Simulation summary

LAK on r2SCAN geometries gives an O atom (bonded to 2 Ga and 1 Zn at 1.85 to 2.22 Å) in low-density a-InGaZnO$_4$ model with ρ = 4.75 g·cm⁻³ (quenched structure 5, no defects) (remark: such values missed their lab check; a learned potential made the glass) a ¹⁷O C_Q of 5.62 MHz.